Calculated properties

| Formula | Space group | Functional | Result |
|---|---|---|---|
| HgScI<sub>3</sub> | No. 12 | r²SCAN+rVV10 | d<sub>NN</sub>(Sc–I) 2.88 Å; Hg–Hg nearest-neighbor distance 3.60 Å |
| Na<sub>7</sub>Co<sub>2</sub>O<sub>6</sub> | No. 9 | r²SCAN+U | d<sub>NN</sub>(Co–O) 1.77 Å; d<sub>NN</sub>(Na–O) 2.24 Å |
| Ca<sub>2</sub>MgRhO<sub>6</sub> | No. 14 | DFT-r2SCAN | d<sub>NN</sub>(Rh–O) 1.92 Å; d<sub>NN</sub>(Mg–O) 2.03 Å; d<sub>NN</sub>(Ca–O) 2.32 Å |
| YCo<sub>2</sub>GeB | No. 107 | DFT-r2SCAN | d<sub>NN</sub>(Co–B) 2.04 Å; d<sub>NN</sub>(Co–Ge) 2.30 Å; d<sub>NN</sub>(Y–Co) 2.86 Å |
| Sc3Mg2Zn2 | C2/m | DFT-r2SCAN | Zn–Zn nearest-neighbor distance 2.44 Å; d<sub>NN</sub>(Sc–Zn) 2.78 Å; d<sub>NN</sub>(Mg–Zn) 2.89 Å |
| Ti<sub>5</sub>VRu<sub>4</sub> | No. 123 | DFT-r2SCAN | d<sub>NN</sub>(Ti–Ru) 2.65 Å; d<sub>NN</sub>(Ti–V) 2.73 Å |
| ZrCuGeAs | No. 129 | DFT-r2SCAN | d<sub>NN</sub>(Cu–Ge) 2.46 Å; As–As nearest-neighbor distance 2.71 Å; d<sub>NN</sub>(Zr–Ge) 2.85 Å |
| Fe5Co3 | R-3m | DFT-r2SCAN | d<sub>NN</sub>(Fe–Co) 2.45 Å; Fe–Fe nearest-neighbor distance 2.46 Å |
| Ca<sub>4</sub>Ag<sub>2</sub>Au | No. 166 | DFT-r2SCAN | d<sub>NN</sub>(Ca–Ag) 3.13 Å; d<sub>NN</sub>(Ca–Au) 3.13 Å |
| LiRa<sub>2</sub>IO<sub>6</sub> | No. 225 | DFT-r2SCAN | d<sub>NN</sub>(I–O) 1.90 Å; d<sub>NN</sub>(Li–O) 2.29 Å; d<sub>NN</sub>(Ra–O) 2.97 Å |
| ThNpS<sub>3</sub> | No. 62 | DFT-r2SCAN | d<sub>NN</sub>(Np–S) 2.85 Å; d<sub>NN</sub>(Th–S) 2.85 Å |
| Ag3Te2Cl | P-1 | r²SCAN+rVV10 | d<sub>NN</sub>(Ag–Cl) 2.57 Å; d<sub>NN</sub>(Ag–Te) 2.70 Å |